DFT results

[LAK on r2SCAN geometries] non-crystalline Ga2O3, O atom (bonded to 4 Ga; 2.88 Å from the defect) at an O vacancy holding two H (charge +2; as one H on metal and a hydroxyl; the missing O was bonded to 3 Ga; nearest metals Ga at 1.8 Å, Ga at 1.9 Å, Ga at 2.4 Å, Ga at 3.1 Å and Ga at 3.5 Å) (remark: such values missed their lab check; a learned potential made the glass): oxygen-17 quadrupolar coupling C_Q = -1.76 MHz
[LAK on r2SCAN geometries] non-crystalline In-Ga oxide of metal composition In:Ga = 1:2, O atom (bonded to 3 Ga at 1.83 to 2.08 Å), defect-free, melt-quenched sample 2 (remark: such values missed their lab check; a learned potential made the glass): oxygen-17 quadrupolar coupling C_Q = 3.74 MHz
[HSE06 on r2SCAN geometries] amorphous InGaZnO4 generated with a cooling rate of 270 K/ps, O atom (bonded to 3 In and 1 Zn at 2.01 to 2.19 Å), defect-free, melt-quenched sample 3 (remark: such values missed their lab check; a learned potential made the glass; the sign means little, as η is near 1): oxygen-17 quadrupolar coupling C_Q = -2.69 MHz
[r2SCAN with semicore states] amorphous In-Ga-Zn oxide (In:Ga:Zn = 4:2:3), O atom (bonded to 3 In and 1 Zn at 2.08 to 2.25 Å), defect-free, quenched sample 5 (remark: such values missed their lab check; a learned potential made the glass): oxygen-17 quadrupolar coupling C_Q = 2.06 MHz
[LAK on r2SCAN geometries] amorphous In-Ga-Zn oxide (In:Ga:Zn = 1:1:4), O atom (bonded to 1 Ga and 3 Zn; 3.97 Å from the defect) at interstitial H (charge +1; as a hydroxyl; nearest metals Zn at 2.3 Å, Zn at 2.4 Å, Zn at 2.4 Å, In at 2.5 Å and Zn at 2.6 Å) (remark: such values missed their lab check; a learned potential made the glass; includes a lasting rearrangement of the glass): oxygen-17 quadrupolar coupling C_Q = 1.95 MHz
[HSE06 on r2SCAN geometries] a-InGaZnO (In:Ga:Zn = 5:1:3), O atom (bonded to 2 In, 1 Ga and 1 Zn; 3.90 Å from the defect) at an O vacancy holding one H (charge -1; as H on metal; the missing O was bonded to 3 In and 1 Zn; nearest metals In at 1.7 Å, Zn at 2.1 Å, In at 2.5 Å, In at 2.6 Å and In at 3.4 Å) (remark: such values missed their lab check; a learned potential made the glass; it may ionize in a larger cell; metals trap two of the electrons, and in HSE06 such forms are almost never as stable as charge +1): oxygen-17 quadrupolar coupling C_Q = -3.18 MHz
[r2SCAN] non-crystalline In-Ga oxide of metal composition In:Ga = 3:1, O atom (of a hydroxyl; neighbours Ga at 1.86 Å (which has 4 O), In at 2.19 Å (6 O); H at 0.992 Å; 0.99 Å from the defect) at an O vacancy holding two H (charge +2; as one H on metal and a hydroxyl; the missing O was bonded to 1 In and 2 Ga; nearest metals Ga at 1.7 Å, Ga at 2.2 Å, In at 2.4 Å, In at 3.2 Å and Ga at 3.4 Å) (remark: such values missed their lab check; a learned potential made the glass; includes a lasting rearrangement of the glass; the sign means little, as η is near 1): oxygen-17 quadrupolar coupling C_Q = 5.32 MHz, quadrupolar asymmetry parameter ηQ = 0.80
[LAK on r2SCAN geometries] amorphous In-Ga-Zn oxide (In:Ga:Zn = 1:1:2), O atom (bonded to 1 In and 3 Zn; 2.52 Å from the defect) at an O vacancy (charge 0; the missing O was bonded to 2 In and 2 Zn; nearest metals Zn at 1.7 Å, In at 1.8 Å, In at 2.5 Å, Zn at 2.6 Å and Zn at 3.5 Å) (remark: such values missed their lab check; a learned potential made the glass): oxygen-17 quadrupolar coupling C_Q = 2.01 MHz
[r2SCAN] a-InGaZnO (In:Ga:Zn = 2:1:2), O atom (bonded to 2 In, 1 Ga and 1 Zn; 3.32 Å from the defect) at an O vacancy (charge +2; the missing O was bonded to 1 In and 2 Ga; nearest metals Ga at 2.6 Å, In at 2.7 Å, Ga at 2.8 Å, Zn at 3.3 Å and Ga at 3.3 Å) (remark: such values missed their lab check; a learned potential made the glass): oxygen-17 quadrupolar coupling C_Q = 3.12 MHz, quadrupolar asymmetry parameter ηQ = 0.45
[r2SCAN] non-crystalline In-Ga oxide of metal composition In:Ga = 1:1, O atom (bonded to 2 In and 1 Ga; to 3 In and 1 Ga without the defect; 2.76 Å from the defect) at an O vacancy (charge 0; the missing O was bonded to 2 In and 1 Ga; nearest metals In at 1.6 Å, In at 1.8 Å, Ga at 2.2 Å, Ga at 3.6 Å and Ga at 3.7 Å) (remark: such values missed their lab check; a learned potential made the glass): oxygen-17 quadrupolar coupling C_Q = 4.85 MHz, quadrupolar asymmetry parameter ηQ = 0.63
[HSE06 on r2SCAN geometries] a-InGaZnO (In:Ga:Zn = 5:1:6), O atom (bonded to 4 In; 2.82 Å from the defect) at an O vacancy (charge +2; the missing O was bonded to 2 In and 1 Zn; nearest metals Zn at 2.1 Å, In at 2.4 Å, In at 2.4 Å, Zn at 3.0 Å and In at 3.3 Å) (remark: such values missed their lab check; a learned potential made the glass; includes a lasting rearrangement of the glass): oxygen-17 quadrupolar coupling C_Q = 1.09 MHz
[LAK on r2SCAN geometries] a-InGaZnO (In:Ga:Zn = 3:1:1), O atom (bonded to 4 In at 2.18 to 2.30 Å), defect-free, melt-quenched sample 2 (remark: such values missed their lab check; a learned potential made the glass): oxygen-17 quadrupolar coupling C_Q = 2.35 MHz
[LAK on r2SCAN geometries] a-InGaZnO (In:Ga:Zn = 1:3:2), O atom (bonded to 2 Ga and 2 Zn; to 2 Ga and 1 Zn without the defect; 3.16 Å from the defect) at an O vacancy (charge +2; the missing O was bonded to 2 In and 1 Zn; nearest metals In at 2.2 Å, In at 2.5 Å, Zn at 2.7 Å, Ga at 3.4 Å and Ga at 3.5 Å) (remark: such values missed their lab check; a learned potential made the glass; includes a lasting rearrangement of the glass): oxygen-17 quadrupolar coupling C_Q = 3.38 MHz
[r2SCAN with semicore states] a-InGaZnO (In:Ga:Zn = 2:1:1), O atom (bonded to 3 In and 1 Zn at 2.05 to 2.24 Å), defect-free, melt-quenched sample 2 (remark: such values missed their lab check; a learned potential made the glass): oxygen-17 quadrupolar coupling C_Q = -2.47 MHz
[LAK on r2SCAN geometries] a-InGaZnO (In:Ga:Zn = 1:2:1), O atom (bonded to 1 In and 2 Ga; 3.52 Å from the defect) at an O vacancy (charge +2; the missing O was bonded to 1 Ga and 3 Zn; nearest metals Zn at 2.2 Å, Zn at 2.4 Å, Ga at 2.7 Å, Zn at 2.9 Å and In at 3.5 Å) (remark: such values missed their lab check; a learned potential made the glass): oxygen-17 quadrupolar coupling C_Q = 4.58 MHz
[LAK on r2SCAN geometries] a-InGaZnO (In:Ga:Zn = 10:1:1), O atom (bonded to 4 In at 2.15 to 2.32 Å), defect-free, melt-quenched sample 4 (remark: such values missed their lab check; a learned potential made the glass): oxygen-17 quadrupolar coupling C_Q = 4.29 MHz
[r2SCAN] a-InGaZnO (In:Ga:Zn = 1:3:6), O atom (bonded to 1 Ga and 2 Zn; 3.85 Å from the defect) at interstitial H (charge -1; as a hydroxyl; nearest metals Zn at 2.5 Å, Zn at 2.5 Å, Zn at 2.6 Å, Zn at 2.8 Å and Zn at 3.0 Å) (remark: such values missed their lab check; a learned potential made the glass; it may ionize in a larger cell; metals trap two of the electrons, and in HSE06 such forms are almost never as stable as charge +1; the sign means little, as η is near 1): oxygen-17 quadrupolar coupling C_Q = 3.22 MHz, quadrupolar asymmetry parameter ηQ = 0.99
[HSE06 on r2SCAN geometries] non-crystalline In-Zn oxide of metal composition In:Zn = 1:3, O atom (of a hydroxyl; neighbours Zn at 1.96 Å (which has 4 O), In at 2.08 Å (5 O); H at 0.976 Å; 0.98 Å from the defect) at interstitial H (charge -1; as a hydroxyl; nearest metals Zn at 2.4 Å, Zn at 2.4 Å, In at 2.5 Å, In at 2.6 Å and Zn at 3.4 Å) (remark: such values missed their lab check; a learned potential made the glass; it may ionize in a larger cell; metals trap two of the electrons, and in HSE06 such forms are almost never as stable as charge +1; the sign means little, as η is near 1): oxygen-17 quadrupolar coupling C_Q = 6.96 MHz, quadrupolar asymmetry parameter ηQ = 0.74
[r2SCAN] non-crystalline In-Zn oxide of metal composition In:Zn = 1:5, O atom (bonded to 5 Zn; 3.56 Å from the defect) at interstitial H (charge +1; as a hydroxyl; nearest metals Zn at 2.4 Å, Zn at 2.5 Å, Zn at 2.5 Å, Zn at 2.6 Å and Zn at 2.7 Å) (remark: such values missed their lab check; a learned potential made the glass; includes a lasting rearrangement of the glass): oxygen-17 quadrupolar coupling C_Q = 1.40 MHz, quadrupolar asymmetry parameter ηQ = 0.18
[HSE06 on r2SCAN geometries] a-InGaZnO (In:Ga:Zn = 3:1:2), O atom (bonded to 3 In and 1 Zn; to 3 In without the defect; 2.83 Å from the defect) at interstitial H (charge -1; as H on metal; nearest metals Zn at 1.8 Å, In at 1.8 Å, Ga at 2.3 Å, Zn at 2.6 Å and In at 3.5 Å) (remark: such values missed their lab check; a learned potential made the glass; usually not the lowest form at this charge; the sign means little, as η is near 1): oxygen-17 quadrupolar coupling C_Q = -3.72 MHz
[LAK on r2SCAN geometries] a-InGaZnO (In:Ga:Zn = 1:4:1), O atom (of a hydroxyl; neighbours Ga at 1.86 Å (which has 4 O), Zn at 1.93 Å (4 O); H at 0.994 Å; 0.99 Å from the defect) at interstitial H (charge -1; as a hydroxyl; nearest metals Ga at 2.4 Å, Zn at 2.6 Å, In at 2.8 Å, In at 2.9 Å and Ga at 3.2 Å) (remark: such values missed their lab check; a learned potential made the glass; metals trap two of the electrons, and in HSE06 such forms are almost never as stable as charge +1): oxygen-17 quadrupolar coupling C_Q = 6.21 MHz, quadrupolar asymmetry parameter ηQ = 0.46
[r2SCAN] non-crystalline In-Ga oxide of metal composition In:Ga = 2:1, O atom (bonded to 2 In and 1 Ga at 1.86 to 2.19 Å), defect-free, melt-quenched sample 2 (remark: such values missed their lab check; a learned potential made the glass): oxygen-17 quadrupolar coupling C_Q = 5.45 MHz, quadrupolar asymmetry parameter ηQ = 0.85
[r2SCAN] amorphous In-Ga-Zn oxide (In:Ga:Zn = 2:3:1), O atom (bonded to 2 In and 2 Zn; 2.55 Å from the defect) at interstitial H (charge -1; as H on metal; nearest metals In at 1.8 Å, Ga at 1.8 Å, Zn at 2.8 Å, Ga at 3.0 Å and In at 3.1 Å) (remark: such values missed their lab check; a learned potential made the glass; usually not the lowest form at this charge): oxygen-17 quadrupolar coupling C_Q = 1.23 MHz, quadrupolar asymmetry parameter ηQ = 0.58
[LAK on r2SCAN geometries] non-crystalline In-Zn oxide of metal composition In:Zn = 1:1, O atom (bonded to 4 In; 3.77 Å from the defect) at interstitial H (charge -1; as H on metal; nearest metals Zn at 1.7 Å, Zn at 1.8 Å, In at 2.8 Å, Zn at 2.9 Å and Zn at 3.1 Å) (remark: such values missed their lab check; a learned potential made the glass; usually not the lowest form at this charge): oxygen-17 quadrupolar coupling C_Q = 1.25 MHz